DFT results

DFT (r2SCAN) run on amorphous InGaZnO4 of low density (5.24 g/cm³), Zn atom (bonded to 4 O at 1.89 to 2.22 Å), defect-free, quenched sample 3 (remark: such values missed their lab check; a learned potential made the glass) finished: ⁶⁷Zn NMR quadrupolar coupling parameter C_Q = 36.7 MHz, η (EFG) = 0.25